Simulation summary

Si(100)-(2×1)-H with singly H-terminated dimer atoms, reaction Si-H* + SbCl3 → Si-SbCl2* + HCl (ligand exchange on a hydrogen-ended surface), 1.18 nm² surface cell
functional: RPBE//r2SCAN+rVV10
remark: not checked against measurements; a lower path may exist
activation barrier (from the adsorbed state): 1.73 eV
transition-state energy (relative to the separated reactants): 2.03 eV
reverse barrier (from the adsorbed products): 1.16 eV
overall barrier (largest rise from any state to a later one, desorption included): 2.03 eV